First-principles data

Task: estimate the TASK on r2SCAN+rVV10 geometries result for a short-circuited TiN(111)/Hf₀.₅Zr₀.₅O₂(001)/TiN(111) capacitor with a polar Pca2_1 film and Ti-terminated electrodes (8 cation planes (ordered alloy), rock-salt TiN under strain to fit the film, abrupt single-domain interfaces, polarization taken relative to cubic fluorite, Nb for the metal of the electrode's first plane at the top interface, polarized toward the top interface) (remark: not checked against measurements).
Answer: Ez in the film (+z along the out-of-plane polarization) 5.1 MV/cm